DFT results

compound, symmetry, system, functional, remark, result
Pd5PtGe3, "Amm2, #38", "biaxial ε_∥ = +3%, (001) plane", DFT-PBEsol, -, V/N 15 Å³/atom
Ca2NH (dicalcium nitride hydride), "P-3m1, #164", "uniaxial strain ∥ [0001]: -3%, transverse dimensions constant", DFT-PBEsol, without LO-TO splitting, ω_max(Γ) 810 cm-1